DFT results

[PBEsol] threefold F in HfO2, 3 nm on 1.6 nm of SiO2 with a dipole of −0.2 V: equivalent oxide thickness = 2.28 nm